Simulation summary

With r²SCAN, we obtain for chalcopyrite magnesium germanium phosphide a Hill shear modulus of 35.73 GPa, an E_VRH of 92.07 GPa, an elastic tensor component C11 of 113.8 GPa, an elastic tensor component C12 of 51.44 GPa, an elastic tensor component C13 of 59.17 GPa and an elastic tensor component C33 of 88.35 GPa.